Simulation summary

| crystal | symmetry | method | softest optical mode frequency at q = 0 (negative if unstable) [cm⁻¹] |
|---|---|---|---|
| LaScAl2O6 | R32 | SevenNet-l3i5 (machine-learned potential) | -198.0 |